| Compound | Symmetry | System | Method | Remark | Result |
|---|---|---|---|---|---|
| CuAu-I ordered InGaAs2 | P-4m2 | Si on Ga's site next to Sn on In's site, an ordered alloy | r²SCAN | - | pair binding energy (isolated defects minus complex) for Si_{Ga}^• + Sn_{In}^• → (Si_{Ga}-Sn_{In})^•• -0.26 eV |
| monoclinic hafnia | - | C_{O}–Sr_{Hf} pair | PBE0 | C_O–Sr_Hf(+4) may not be converged; the host may rearrange around C_O(+6); C_O(+6) may not be converged | pair binding energy (isolated defects minus complex) for C_{O}^•••••• + Sr_{Hf}′′ → (C_{O}-Sr_{Hf})^•••• 3.39 eV |